initially bare bixbyite Y₂O₃(111) surface after replacement of 4.6 O/nm² with Cl (2 Cl per O replaced), reaction O(surface) + Cl2(g) → 2 Cl(surface) + 1/2 O2(g), 1.94 nm² surface cell; r²SCAN+rVV10 (remark: not checked against measurements; a rebuilt layer, which a real surface needn't reach); mean reaction energy (from zero up to this coverage): -2.20 eV